First-principles data

GeS, freestanding sheet, in the unit cell of SnS by DFT-LDA → EA 3.92 eV
GeSnI4, freestanding sheet, under an in-plane biaxial strain of +0.75% by PBEsol+D3 → EA 3.91 eV
SnSSe, freestanding sheet, under an in-plane biaxial strain of +3% by DFT (PBEsol) → EA 5.46 eV
TiSSe, freestanding sheet, in the unit cell of SnSSe by DFT (PBE) (remark: doubtful) → EA 5.57 eV
TiSn3S8, freestanding sheet, in the unit cell of ZrSn3S8 by WC → EA 6.17 eV
InGaSe2, sheet, -1% uniaxial strain along a shortest lattice vector by DFT (PBEsol) (remark: doubtful) → EA 4.39 eV
Bi2Se2Te, freestanding sheet, under an in-plane biaxial strain of -1.5% by HSE06@PBE → EA 4.48 eV
Sn2SSe3, freestanding sheet by DFT (PBEsol) → EA 5.33 eV
GeBi2S2Te2, freestanding sheet by r2SCAN meta-GGA (remark: doubtful) → EA 4.74 eV
V2S3Se, freestanding sheet by r2SCAN+rVV10 (remark: doubtful) → EA 5.48 eV
SnGeO4, sheet by rSCAN → EA 5.39 eV
GeBiSbTe4, sheet by HSE06@PBE (remark: doubtful) → EA 3.92 eV
CaH2O2, freestanding sheet, under an in-plane biaxial strain of -1.5% by DFT (PBE) → EA 1.19 eV
BiOI, freestanding sheet, +1% uniaxial strain along the shortest lattice vector by DFT-LDA → EA 4.93 eV
SnS2, sheet, +2% biaxial strain in its plane by PBE+D3 → EA 5.30 eV
Mg2SiSe6S, freestanding sheet, under an in-plane biaxial strain of -0.75% by PW91 (remark: doubtful: the cells may differ in a second way, such as a distortion that only some of them made, so their differences needn't come from the stated change) → EA 5.10 eV
InGaTe2, freestanding sheet by PBE0@PBE → EA 3.38 eV
TiBr2, freestanding sheet, in the unit cell of ZrBr2 by DFT (PBEsol) → EA 4.11 eV
Bi2Sb4Te9, freestanding sheet, under an in-plane biaxial strain of -1% by rSCAN → EA 4.25 eV
HfSn2SSe5, freestanding sheet, under an in-plane biaxial strain of -1.5% by DFT-LDA → EA 5.65 eV
Hf2Se3S, freestanding sheet, +0.8% uniaxial strain along the shortest lattice vector by PBE0@PBE → EA 4.39 eV
CdO, sheet by SCAN → EA 4.19 eV
Hf3SnS8, freestanding sheet by WC → EA 6.52 eV
HfTiS2Se2, sheet by HSE06 hybrid DFT → EA 5.14 eV